Task: estimate the r2SCAN+D3(BJ)-ATM result for ordered CaCdSi0.75Ge0.25 [I4mm, #107].
Answer: formation energy referenced to the P4/nmm phases of CaCdGe and CaCdSi 0.058 meV per atom